{"compound": "Ga6Ca", "space_group": "Pm-3m, No. 221", "method": "DFT (LDA)", "volume per atom [A^3/atom]": 28.5}
{"compound": "MoNbN2", "space_group": "P63/mmc, No. 194", "method": "DFT (PBE)", "volume per atom [A^3/atom]": 10.4}
{"compound": "InTaO4", "space_group": "Cmc21", "method": "HSE06@PBE", "theoretical band gap E_g [eV]": 3.55}
{"compound": "Li4TiCr3O8", "space_group": "C2/m", "method": "PBE+U", "E_form [eV/atom]": -2.52}